DFT results

PdAuSn4 in P4/mmm was studied in hybrid DFT (HSE06), where its density of states within about 0.4 eV of the Fermi level equals 0.378 states/eV per atom.